Calculated properties

SrPtGe (P6̄m2)
functional: DFT-r2SCAN
density of states at the Fermi level with spin-orbit coupling: 0.72 per eV per atom

ordered Sr₀.₅Ca₀.₅Au₂ (Immm)
functional: DFT-r2SCAN
density of states at the Fermi level with spin-orbit coupling: 0.31 per eV per atom

La₂In₂Sn (C2/m)
functional: DFT-r2SCAN
density of states at the Fermi level with spin-orbit coupling: 0.16 per eV per atom

MnCoIr₆ (P4/mmm)
functional: DFT-r2SCAN
density of states at the Fermi level with spin-orbit coupling: 0.85 per eV per atom
cohesive energy Ec including the spin-orbit interaction: 5.89 eV/atom

Sr2Rh3AgSb4 (P-4m2)
functional: DFT-r2SCAN
density of states at the Fermi level with spin-orbit coupling: 0.50 per eV per atom

ScIr₄Al₃ (P4/mmm)
functional: DFT-r2SCAN
density of states at the Fermi level with spin-orbit coupling: 0.17 per eV per atom
cohesive energy Ec including the spin-orbit interaction: 6.08 eV/atom

Rh₅Pd₂Pt₅ (C2/m)
functional: DFT-r2SCAN
density of states at the Fermi level with spin-orbit coupling: 1.39 per eV per atom

Sc₃CoIr₂Sn₃ (P6̄2m)
functional: DFT-r2SCAN
density of states at the Fermi level with spin-orbit coupling: 0.36 per eV per atom

HfPt9Ga2 (P4/mmm)
functional: DFT-r2SCAN
density of states at the Fermi level with spin-orbit coupling: 0.53 per eV per atom

YSc₂Au₄Si₄ (Immm)
functional: DFT-r2SCAN
density of states at the Fermi level with spin-orbit coupling: 0.22 per eV per atom

HfNi₆Sn (P4/mmm)
functional: DFT-r2SCAN
density of states at the Fermi level with spin-orbit coupling: 0.24 per eV per atom

BaPtSb (I41md)
functional: r2SCAN+rVV10
density of states at the Fermi level with spin-orbit coupling: 0.50 per eV per atom

RaCe₂Te₃ (P3̄m1)
functional: r2SCAN+rVV10
density of states at the Fermi level with spin-orbit coupling: 0.88 per eV per atom

Sc4SiTeSe2 (P2/m)
functional: DFT-r2SCAN
density of states at the Fermi level with spin-orbit coupling: 0.42 per eV per atom

LaCoSn2 (Cmcm)
functional: DFT-r2SCAN
density of states at the Fermi level with spin-orbit coupling: 0.41 per eV per atom

Hf₂MnRu (Fm3̄m)
functional: DFT-r2SCAN
density of states at the Fermi level with spin-orbit coupling: 0.58 per eV per atom
cohesive energy Ec including the spin-orbit interaction: 5.76 eV/atom

Sr2RhIrGa4 (Amm2)
functional: DFT-r2SCAN
density of states at the Fermi level with spin-orbit coupling: 0.48 per eV per atom

UCrGa2 (P21/m)
functional: DFT-r2SCAN
density of states at the Fermi level with spin-orbit coupling: 0.50 per eV per atom

Na₃Rh₂US₆ (C2/m)
functional: DFT-r2SCAN
density of states at the Fermi level with spin-orbit coupling: 0.08 per eV per atom

Sc6ZrSn (P4/mmm)
functional: DFT-r2SCAN
density of states at the Fermi level with spin-orbit coupling: 0.88 per eV per atom

Au₆AlSn (C2/m)
functional: DFT-r2SCAN
density of states at the Fermi level with spin-orbit coupling: 0.27 per eV per atom

Ta₄MnCo (I422)
functional: DFT-r2SCAN
density of states at the Fermi level with spin-orbit coupling: 0.87 per eV per atom
cohesive energy Ec including the spin-orbit interaction: 6.39 eV/atom

Sr₂Au₃InAl₄ (P4̄m2)
functional: DFT-r2SCAN
density of states at the Fermi level with spin-orbit coupling: 0.42 per eV per atom

La2PdAuZn4 (Amm2)
functional: DFT-r2SCAN
density of states at the Fermi level with spin-orbit coupling: 0.49 per eV per atom